Computed values

Within HSE06, a V_O–F complex near the a-SiO2/β-Ga2O3(-201) interface (1.0 Å into the β-Ga2O3 from interface 1) (remark: one site in one model; not checked against measurements) is found to have a binding energy (positive if bound) relative to interstitial F 5.7 Å into the amorphous SiO2 (Fermi level at the VBM of β-Ga2O3) of 0.31 eV, a binding energy (positive if bound) relative to interstitial F 5.7 Å into the amorphous SiO2 (Fermi level at mid-gap of β-Ga2O3) of 1.84 eV and a binding energy (positive if bound) relative to interstitial F 5.7 Å into the amorphous SiO2 (Fermi level at the CBM of β-Ga2O3) of 0.79 eV.